First-principles data

a-Ge18Si6Te32S44 | r2SCAN+rVV10 (remark: a learned potential made the glass) | density 3.773 g/cm³ | Young's modulus 17.8 GPa | mean coordination 2.52 | mean bond length 2.379 Å | formation energy -0.213 eV/atom
a-Ag20Ga5Si25S50 | r2SCAN with HSE06's shift (remark: a learned potential made the glass; this method failed a lab check: Tauc gap, between like materials) | theoretical Tauc gap 1.56 eV
amorphous 67.1SiO2·22B2O3·11ZrO2 | r2SCAN+rVV10 (remark: a learned potential made the glass) | density 2.302 g/cm³ | Young's modulus 46.3 GPa | mean coordination of the cations 3.75 | mean bond length 1.595 Å | formation energy -2.87 eV/atom
a-Si50C10N31H9 (at.%, 2.604 g/cc) | r²SCAN (remark: a learned potential made the glass) | static dielectric constant 10.7
amorphous Si26Sb5Te69 | r2SCAN+rVV10 (remark: a learned potential made the glass) | density 4.656 g/cm³ | Young's modulus 16.3 GPa | mean coordination 2.62 | mean bond length 2.600 Å | formation energy 0.0227 eV/atom
amorphous Al57Si43 oxynitride with 28% N | r²SCAN (remark: a learned potential made the glass) | static dielectric constant 7.47
amorphous 57ZnO·23SiO2·20WO3 | r²SCAN (remark: a learned potential made the glass) | static dielectric constant 8.64
amorphous 70Al2O3·30La2O3 | r2SCAN+rVV10 (remark: a learned potential made the glass) | density 4.305 g/cm³ | Young's modulus 106 GPa | mean coordination of the cations 5.13 | mean bond length 2.084 Å | formation energy -3.40 eV/atom